DFT results

With PET-MAD-S 1.6 (machine-learned potential), we obtain for As2BSc [No. 8] ((001) biaxial strain, ε = +1.5%) an average volume per atom of 17.9 A^3/atom.
Calculations on Ga3B2P3Sb2 [R3m] (at 2 GPa) with PET-OMAD-S (machine-learned potential) yield an average volume per atom of 18.7 A^3/atom.